DFT results

Formula & Symmetry & Method & Formation enthalpy [eV/atom] \\
\hline
CrFe7Be15Si & R3m, no. 160 & DFT (r2SCAN) & -0.2 \\